a 5-atom In cluster on monolayer 1T-PtSe2, lowest form found, unreacted with the surface by r2SCAN+rVV10 (remark: this method missed its lab check) -> binding energy per atom relative to isolated adatoms (positive = bound) 0.18 eV, ΔE for detaching one adatom to infinite separation on the surface 0.23 eV, cohesive energy per atom of the adsorbed cluster, including its bonding to the surface, vs. free atoms (positive = bound) 2.00 eV, ΔE of fission into supported clusters of size 3 and 2 0.61 eV
3-atom bismuth cluster on the bare (0001) face of β-Si3N4, most stable configuration found, no reaction with the surface by rev-vdW-DF2 (remark: the same calculation in r2SCAN+rVV10 missed its lab check; the surface is metastable, as it has a lower form) -> binding energy per atom relative to isolated adatoms (positive = bound) 0.71 eV, ΔE for detaching one adatom to infinite separation on the surface 0.99 eV, cohesive energy per atom of the adsorbed cluster, including its bonding to the surface, vs. free atoms (positive = bound) 3.75 eV